{"formula": "Sr₂Ca₂Sb₂S", "sg": "I4/mmm", "case": "shear strain of +2.25% between the [001] and [110] directions", "xc": "r2SCAN", "mean electron effective mass [electron masses]": 0.28}
{"formula": "SbAl₄PAs₄", "sg": "Imm2", "case": "at 2 gigapascals", "xc": "PBEsol", "calculated band gap [eV]": 0.00}